Ti10RhSb5 [I422, tetragonal] was studied in r²SCAN, where its resistivity times mean free path along worst axis equals 52.0 ×10⁻¹⁶ Ω m².
La6InAl [P4/mmm, tetragonal] was studied in r²SCAN, where its resistivity times mean free path along worst axis equals 14.6 ×10⁻¹⁶ Ω m² and its spin polarisation of current equals 1 %.